Calculated properties

Formula; Symmetry; Case; Method; Remark; Result
interstitial hydrogen in amorphous gallium zinc oxide (Ga:Zn = 1:1); -; N = 162 atoms, sample 3, E_F − E_CBM = 0, with respect to ½H2; HSE06 (relaxed in HSE06); "a learned potential made the glass; the activation energy is too high, to judge by measurements; the highest saddle's energy is only estimated"; formation plus migration energy for long-range diffusion, from the lowest-energy site, charge state +1 0.91 eV
bare β-Si3N4 (0001) surface; -; "C atom (bonded to 3 H and N; 2.0 Å above the adsorbate-free surface's top heavy atom) of intact adsorbed SiMe3(NMe2), adsorbate coverage of 0.67 per nm²"; HSE06 ΔSCF on r2SCAN+rVV10 geometries; "not checked against measurements; the surface is metastable, as it has a lower form; at best metastable, as a reacted form is lower"; E_B(C 1s) − E_B(C 1s of C bonded to 3 H and one N in SiMe3(NMe2) gas) 0.26 eV
He–Mn pair (neutral atoms, isolated); -; putative electronic ground state; scalar-relativistic r2SCAN; -; "HOMO level at 1.2 Å separation -4.06 eV; HOMO level at 1.3 Å separation -4.22 eV; HOMO level at 1.4 Å separation -4.05 eV; HOMO level at 1.5 Å separation -3.95 eV; HOMO level at 1.6 Å separation -3.90 eV; HOMO level at 1.8 Å separation -3.92 eV"
OH-covered Cu2O(100) (5.6 bridging OH per nm²), a model for native Cu oxide; -; reaction OH* + H2 → H* + H2O, 1.43 nm² periodic slab model; optB88-vdW//r2SCAN+rVV10; r2SCAN+rVV10 missed its lab check on barriers; "energy barrier with respect to the adsorbed state 1.12 eV; ΔE‡ relative to the separated reactants 1.03 eV"
gas-phase ion-pair formation e⁻ + butyrolactone → C4H5O2⁺ (SMILES O=C1[CH]CCO1) (rearranged) + H⁻ + e⁻; -; parent molecule: γ-butyrolactone; CCSD(T)//ωB97X-D3(BJ); not checked against measurements; thermochemical threshold at 0 K 11.87 eV
monoclinic HfO2; -; P_Hf center, relaxed off-site P configuration, -1 charge state; HSE06; -; "minimum phosphorus–oxygen separation within the combined coordination environment of P and its starting site 1.63 Å; longitudinal spring constant between phosphorus and its nearest oxygen atom among the neighbors of its relaxed and initial positions 17.1 eV/Å²; P–O distance for the 2nd nearest O atom among the neighbors of P and of its initial site 1.64 Å; P–O stretching force constant for the 2nd nearest O atom among the neighbors of P and of its initial site 15.5 eV/Å²; phosphorus–oxygen separation (3rd closest O atom neighbouring P or its initial position) 1.68 Å; P–O stretching force constant for the 3rd nearest O among the neighbors of P and of its initial site 13.2 eV/Å²"
dehydrated amorphous SiO2 surface exposing strained silicon atoms and bearing 1.4 free OH groups per square nanometer; -; F atom (bonded to Hf, and to Si of the surface) of intact adsorbed HfF4, adsorbate coverage of 0.69 per nm²; r2SCAN ΔSCF on r2SCAN+rVV10 geometries; "not checked against measurements; one small patch, and a learned potential made the glass; the surface is metastable, as it has a lower form; partly dissociated, with a bond stretched by over 18%; at best metastable, as a reacted form is lower"; "F 1s XPS chemical shift referenced to the F atom bonded to Hf in the free HfF4 molecule 0.19 eV; initial-state contribution to the F 1s core-level shift relative to F bonded to Hf in gas-phase HfF4 0.84 eV; final-state relaxation contribution to the F 1s chemical shift from fluorine bonded to hafnium in the free HfF4 molecule -0.65 eV"
reaction SiH4* + F* → SiH3* + HF* on Mo(110) precovered with 7.1 F per nm²; -; periodic surface cell of 1.12 square nanometres; rev-vdW-DF2; "this method missed its lab check on clean surfaces' barriers; the layer rearranges into a higher form than its reference, and a lower one may exist; an adsorbed state may be short-lived; only an estimate, as no saddle converged"; reverse activation barrier from the separately adsorbed products 0.52 eV
lone Ni adatom on otherwise adsorbate-free α-Al2O3(0001); -; without surface reaction; rev-vdW-DF2; "the same calculation in r2SCAN+rVV10 missed its lab check; the program warned about an electronic state"; binding energy relative to the free atom (positive = bound) 1.77 eV
TiCl4/TaC(100) adsorption system with a bare substrate; -; not dissociated, surface concentration 0.78E14 cm-2; rev-vdW-DF2; -; d_min(Ti_ads-C_surf) 1.99 Å
MoF5 bound to the (001) face of β-Mo2N terminated by both molybdenum and nitrogen; -; -; rev-vdW-DF2; -; "nearest-neighbour distance from adsorbate Mo to surface Mo 2.80 Å; d_min(F–Mo), adsorbate F to surface Mo 2.08 Å; r_max(Mo–F), adsorbate-internal bonds 2.05 Å"
D022 Al3Nb(112) / 7 atomic planes of N-terminated rock-salt TiN(111) / D022 Al3Nb(112) junction; -; layers named in order from the bottom, domain matching 3:10:3 in surface cells, strain within 3.1%, close-packed rows offset in azimuth by 28° then 28° relative to the preceding layer, two leads crystallographically aligned; r2SCAN; "an idealized interface; a lower structure may exist"; "vertical distance between the facing atomic planes of TiN and the Al3Nb above it 1.05 Å; shortest N-Al distance across the top TiN/Al3Nb interface 1.92 Å; shortest N-Nb distance across the top TiN/Al3Nb interface 2.04 Å; shortest Ti-Al distance across the top TiN/Al3Nb interface 2.83 Å; shortest Ti-Nb distance across the top TiN/Al3Nb interface 2.83 Å"
a stack of α-In2Se3-type In2S3 (fourfold side up), α-In2Se3-type In2S3 (fourfold side down) and α-In2Se3-type In2S3 (fourfold side down) (bottom to top) in AcBbA BaAcB AbBcA stacking; -; sites lettered from the bottom, anions in capitals; optB86b-vdW; not checked against measurements; lattice constant set equal to that of the freestanding monolayer 3.882 Å
bare NiAl(110); -; "surface Al atom (bonded to 6 Ni and 2 Al, and to O of the adsorbate; 0.2 Å above the adsorbate-free surface's top heavy atom; one of 2 alike) beside intact adsorbed Ti(OMe)4, coverage 1.08 per nm²"; r2SCAN on r2SCAN+rVV10 geometries; -; "ground-state QTAIM charge of Al 1.84 e; net Bader charge of the core-ionized aluminum atom, core-hole charge included 0.52 e"
monoclinic P21/c ZrO2 with 6.25% cation-site Y doping and 1.56% of O sites vacant for charge compensation; -; in-plane lattice fixed to the polar phase's (001) plane at +3% biaxial strain, most stable orientation of this phase, one Zr30Y2O63 special quasirandom structure; r2SCAN+rVV10; -; "mass density 5.645 g/cm3; effective polar optical phonon frequency 337 cm^-1"
amorphous In-Zn oxide (In:Zn = 1:3); -; "O atom (bonded to 2 In and 1 Zn; 3.09 Å from the defect) at an O vacancy holding one H (charge -1; as H on metal; the missing O was bonded to 4 Zn; nearest metals Zn at 1.3 Å, Zn at 1.7 Å, Zn at 1.7 Å, Zn at 2.8 Å and In at 3.3 Å)"; LAK on r2SCAN geometries; "such values missed their lab check; a learned potential made the glass; it may ionize in a larger cell; metals trap two of the electrons, and in HSE06 such forms are almost never as stable as charge +1; includes a lasting rearrangement of the glass"; ¹⁷O QCC (C_Q) 3.56 MHz
hydrogenated amorphous silicon nitride (SiN:H) with 20% H (modelled as Si44N62H26); -; one Xe atom, at one cell's lowest site, centred 2.17 Å from the nearest atom of the undisturbed glass, closest contact Xe to H 2.53 Å, at rest; r2SCAN+rVV10; the glass is a bond-switching model; "highest harmonic eigenfrequency of the guest with the glass immobilised 120 cm^-1; 2nd highest harmonic eigenfrequency of the guest with the glass immobilised 90 cm^-1; 3rd highest harmonic frequency of the guest (host atoms fixed) 50 cm^-1"
gas-phase ion-pair formation e⁻ + YCp → Y⁺ + Cp⁻ + e⁻; -; -; B2GP-PLYP-D3(BJ)//ωB97X-D3(BJ); "not checked against measurements; a ground state's spin is unsure"; thermochemical threshold at 0 K 8.51 eV
ZrPd2; #139; -; r2SCAN + Boltzmann transport with electron-phonon scattering; "this method missed its lab check on Hall coefficients for a constant mean free path; the lattice has imaginary phonons at 295 K in one or more functionals; so anisotropic that a polycrystal's value can lie far from the mean"; "ordinary R_H at 295 K (H ∥ a, low-field limit, negative if electron-like) -2.51 ×10⁻¹⁰ m³/C; normal Hall coefficient at 295 K in a weak magnetic field parallel to c (negative for n-type conduction) 0.448 ×10⁻¹⁰ m³/C; ordinary Hall effect (OHE) coefficient averaged over orientations at 295 K (weak field, negative for electrons) -1.52 ×10⁻¹⁰ m³/C; phonon-limited Hall mobility at 295 K from direction-averaged transport coefficients 9.7 cm²/Vs"
ZB AlN:Zn (Zn on 12.5% of cation sites, compensating V_N on 4.17% of N sites); -; zero stress, one Al42Zn6N46 special quasirandom structure (SQS); r2SCAN; not checked against measurements; total energy relative to the wurtzite structure 72.0 meV per formula unit
single Ti atom on Se-deficient freestanding monolayer 1H-MoSe2, one Se atom removed from the top surface; -; binding site reached from above, in-plane periodic sheet, 80 atoms per cell excluding the adatom; r2SCAN+rVV10; -; "E_HOMO − E_vac (atom side) -5.25 eV; energy of the lowest unoccupied state referenced to the atom-side vacuum level -3.85 eV"
TaP; #109; glide by [100] on the (010) slip plane, interplanar spacing 1.66 Å at the slip plane; LDA on r2SCAN geometries; not checked against measurements; unstable stacking fault energy γ_usf with in-plane relaxation also allowed 2637 mJ/m²
N on O's site in amorphous InGaZnO4 of low density (5.53 g/cm³); -; at an O site originally bonded to Ga at 1.86 Å, Zn at 1.94 Å, In at 2.32 Å, In at 2.40 Å; r2SCAN; "a learned potential made the glass; not checked against measurements, and a related check on crystals missed; one site in one model"; (-/+) CTL above the VBM 0.62 eV
amorphous In-Ga-Zn oxide (In:Ga:Zn = 3:1:1); -; "Zn atom (bonded to 4 O; 3.79 Å from the defect) at an O vacancy (charge 0; the missing O was bonded to 3 In and 1 Ga; nearest metals Ga at 1.6 Å, In at 1.8 Å, In at 2.4 Å, In at 2.7 Å and In at 3.4 Å)"; LAK on r2SCAN geometries; "such values missed their lab check; a learned potential made the glass"; QCC C_Q for Zn-67 -31.1 MHz